First-principles data

formula	system	theory	remark	shortest bond length Si-Co [Å]	longest bond length Si-Co [Å]	bond length Si-Hf (to the adsorbate) [Å]
uncovered (111) face of CoSi2 with a terminal silicon–cobalt–silicon trilayer	surface Si atom (bonded to 4 Co, and to Hf of the adsorbate; 1.5 Å below the adsorbate-free surface's top heavy atom) beside intact adsorbed HfCp(NMe2)3, coverage 0.91 × 10¹⁴ cm⁻²	r2SCAN+rVV10	partly dissociated, with a bond stretched by over 18%	2.26	2.28	3.26